1. barium calcium zinc sulfide (BaCaZnS$_{3}$) [No. 63], Ga$_{Zn}$, 1/6 substitution: HSE06 hybrid DFT substitutional energy 1.5 eV
2. Ba2GeP2 [P21/c], Sn substituting for Ge, 1 in 8: DFT (PBEsol) substitutional energy 0.3 eV
3. lithium platinum oxide (Li$_{2}$PtO$_{3}$) [No. 12], Mg$_{Li}$ (site 1 of 3), 1/12 substitution: HSE06 hybrid DFT (remark: doubtful: it includes the strain energy of another functional's geometry) substitutional energy 0.4 eV
4. Ru3CoAl4 [P4/mmm], Fe substituting for Co, 1 in 4: DFT (PBEsol) substitutional energy 0.5 eV
5. CaYZn$_{10}$ intermetallic [No. 47], Hg$_{Zn}$ (site 2 of 5), 1/20 substitution: MS-B86bl (remark: doubtful: it includes the strain energy of another functional's geometry) substitutional energy 0.0 eV
6. magnesium copper germanide (Mg$_{2}$Cu$_{3}$Ge) [No. 194], Li$_{Mg}$, 1/12 substitution: r2SCAN meta-GGA substitutional energy 0.0 eV
7. TiRu$_{2}$Ni$_{2}$Al$_{3}$ intermetallic [No. 8], Mo$_{Ti}$, 1/4 substitution: HSE06 hybrid DFT substitutional energy 2.6 eV
8. CaAu10Ag2 [P-1], Mg substituting for Ag, 1 in 4: DFT (PBEsol) substitutional energy -1.3 eV